r²SCAN gives ZrTiCl5F (I4mm) (remark: not the ground state; doubtful: the cell and its end members may not have kept one structure) a formation energy referenced to the Fm-3m phases of ZrTiF6 and ZrTiCl6 of 17.05 meV atom⁻¹.